DFT results

When Pb2ZrSnO6 (Pmm2) (+1.2% biaxial strain in the (010) plane) is calculated with DFT-PBEsol, the maximum first-shell bond length around zirconium is 2.262 Å and the strain component in the direction normal to (010) is -0.741 %.

We ran PBE0 on trigonal LaYO₃ (#156) and found that its calculated lowest direct band-gap energy E_dir is 6.785 eV.